Calculated properties

Compound  Space group  Theory  Effective mass of electrons [m₀]
NaAgCl2  P3m1  r2SCAN meta-GGA  0.43